Calculated properties

methyl-functionalized amorphous SiO$_{2}$ (model of SiOCH) with 2.8 Si-CH$_{3}$/nm² and 1.4 OH/nm², (tert-butylimido)tris(dimethylamido)tantalum adsorbed, 1.45 nm² cell | rev-vdW-DF2//r²SCAN+rVV10 (remark: not checked against measurements; one patch of a glass that a learned potential made; the slab may have a lower form) | molecular adsorption energy, E(surface + molecule) − E(surface) − E(molecule) -0.90 eV